DFT results

compound	space group	method	remark	magnetic moment [μB/atom]
monoclinic Pr2Li7C	P2_1/m, #11	r2SCAN+rVV10	4f moments left out	0.00
UO2(OH)2	Cmce	r2SCAN+rVV10	-	0.00
BaLu2O4	Cmcm	HSE06	-	0.00
tetragonal Mn2LaB2	I4/mmm, #139	r²SCAN	-	0.89
rhombohedral ordered In0.5Al1.5O3	R32, #155	r²SCAN	-	0.00
KNaTaNbO6	R-3	r²SCAN	-	0.00
Ti4FeSiSb2	I4/mcm	PBE	-	0.00
orthorhombic Bi3MgCa2Cs3	Pmmn, #59	r2SCAN+rVV10	-	0.00
monoclinic Co2NiSr4O9	C2/m, #12	r²SCAN	-	0.02
tetragonal NaCsTe	P4/nmm, #129	PBE	-	0.00
CsLi2FeF6	Immm	r²SCAN	-	0.00
tetragonal Ag3K4O4	I4/mmm, #139	r²SCAN	the magnetic order is undecided	0.00
triclinic Ca(H2SO4)(SO4)·H2O	P-1, #2	r2SCAN+rVV10	-	0.00
cubic Re3As7	Im-3m, #229	PBE	-	0.00
cubic NiCdK2F6	Fm-3m, #225	r²SCAN	-	0.00
tetragonal Ta7ThN2	P4/mmm, #123	r²SCAN	-	0.00